{"compound": "*PFO → *PO + *F over Ru(0001)", "method": "rev-vdW-DF2", "P-F distance in the transition state (breaking bond) [Å]": 2.26, "magnitude of the transition state's imaginary frequency (rigid slab) [cm-1]": 183, "net Bader charge on the adsorbate in the transition state [e]": -0.58, "zero-point correction to the forward barrier [eV]": -0.04}
{"compound": "elementary step PF3* → PF2* + F* at the Al/Co-terminated (110) surface of CoAl", "method": "rev-vdW-DF2", "P-F distance in the transition state (breaking bond) [Å]": 2.54, "magnitude of the transition state's imaginary frequency (rigid slab) [cm-1]": 100, "net Bader charge on the adsorbate in the transition state [e]": -0.87, "zero-point correction to the forward barrier [eV]": -0.05}
{"compound": "PF3* ⟶ PF2* + F* at the Si-terminated (011) facet of IrSi (lattice constants b < a < c)", "method": "rev-vdW-DF2", "P-F distance in the transition state (breaking bond) [Å]": 1.75, "magnitude of the transition state's imaginary frequency (rigid slab) [cm-1]": 87, "net Bader charge on the adsorbate in the transition state [e]": -0.21, "zero-point correction to the forward barrier [eV]": -0.03}